DFT results

Compound  System  Method  Strain-induced change in total energy [meV atom⁻¹]  Average in-plane stress (tensile positive) [N/m]
CdI$_2$  sheet, -1.5% biaxial strain in its plane  PBEsol  3.141  -0.587